Computed values

crystal & symmetry & functional & result \\
\hline
monoclinic TiCo$_6$Zn$_5$ & P2/m & DFT (r2SCAN) & Ti 3d orbital occupancy per atom 3.1; mean energy of the filled titanium 3d states measured from the Fermi level -2.21 eV; Co 3d orbital occupancy per atom 8.0; mean energy of the filled cobalt 3d states measured from the Fermi level -2.18 eV; Zn 3d orbital occupancy per atom 10; mean energy of the filled zinc 3d states measured from the Fermi level -7.40 eV \\
cubic TiCoIrGa & F-43m & DFT (r2SCAN) & Ti 3d orbital occupancy per atom 2.9; mean energy of the filled titanium 3d states measured from the Fermi level -2.76 eV; Co 3d orbital occupancy per atom 7.8; mean energy of the filled cobalt 3d states measured from the Fermi level -2.30 eV; Ir 5d orbital occupancy per atom 8.0; mean energy of the filled iridium 5d states measured from the Fermi level -3.52 eV \\
LiPtH2F8 & P-1 & r2SCAN+rVV10 & Pt 5d orbital occupancy per atom 7.0; centre of gravity of the occupied Pt 5d states with respect to the top of the valence band -4.35 eV; H 1s orbital occupancy per atom 0.3; centre of gravity of the occupied H 1s states with respect to the top of the valence band -6.48 eV; F 2p orbital occupancy per atom 5.5; centre of gravity of the occupied F 2p states with respect to the top of the valence band -3.18 eV \\
tetragonal NdZnAsO & P4/nmm & DFT (r2SCAN) & Nd 5d orbital occupancy per atom 1.4; centre of gravity of the occupied Nd 5d states with respect to the top of the valence band -4.16 eV; Zn 3d orbital occupancy per atom 10; centre of gravity of the occupied Zn 3d states with respect to the top of the valence band -7.42 eV; As 4s orbital occupancy per atom 1.7; centre of gravity of the occupied As 4s states with respect to the top of the valence band -10.76 eV \\